A (100)-oriented surface of ordered W0.5Mo0.5Si2 (C2/m) (3.9 Å thick film) was studied in LDA, where its work function equals 4.6 eV.
Within PBEsol, a (0001) film of La (about 9 Å thick) is found to have a work function of 3.2 eV.
In the lab, NbC (Fm-3m) shows a work function of 4.02 eV (298 K). Within PBEsol, a (10-10)-oriented surface of NbC (P6_3/mmc) (10.7 Å thick film) is found to have a work function of 3.6 eV.
A (0001) thin film of MgAl2 (parent-cubic {111} orientation, thickness of about 7 Å, with replacement of the outermost aluminum by thallium) was studied in rSCAN, where its work function equals 3.7 eV.
Within PBE, a (100)-oriented surface of CoCu (C2/m) (8.2 Å thick film) is found to have a work function of 4.8 eV.
Within r²SCAN+D3(BJ), a (010)-oriented surface of ordered NbAs1.5P0.5 (Cm) (10.0 Å thick film) is found to have a work function of 4.5 eV.
A (0001)-oriented surface of Pd3Zn (P6_3/mmc) (6.8 Å thick film) was studied in PBE, where its work function equals 4.9 eV.
A (001) thin film of Co (thickness of about 12 Å, with substitution of the outermost Co by Cu) was studied in PBE, where its work function equals 4.6 eV.